DFT results

Task: estimate the r2SCAN result for orthorhombic Pd4SbTe (#36).
Answer: energy of formation -0.3 eV per atom

Q: What does r2SCAN give for trigonal Hf2N2Se (#164)?
A: The energy of formation is -1.9 eV per atom.

Task: estimate the r²SCAN+rVV10 result for orthorhombic HoYAg2Te4 (#35).
Answer: energy of formation -1.1 eV per atom

Task: estimate the r²SCAN+rVV10 result for monoclinic NbRuTe2 (#14).
Answer: energy of formation -0.4 eV per atom

Q: What does r2SCAN give for hexagonal HfFeC (#189)?
A: The energy of formation is -0.3 eV per atom.

Task: estimate the r2SCAN result for tetragonal Ca2Cu4Zn3Ga (#115).
Answer: energy of formation -0.2 eV per atom

Task: estimate the r2SCAN result for cubic CaPdSi (#198).
Answer: energy of formation -0.8 eV per atom

Task: estimate the r2SCAN result for monoclinic Mg6AgGa3 (#11).
Answer: energy of formation -0.1 eV per atom

Task: estimate the r2SCAN result for tetragonal Mg2Pd9Cu (#123).
Answer: energy of formation -0.3 eV per atom

Q: What does r2SCAN give for PdGeRuO6 (P42nm)?
A: The energy of formation is -1.1 eV per atom.

Q: What does r²SCAN+U+rVV10 give for Rb3CdCr2Cl9 (P-3m1)?
A: The energy of formation is -1.7 eV per atom.

Task: estimate the r2SCAN result for orthorhombic Nb3GeB (#63).
Answer: energy of formation -0.6 eV per atom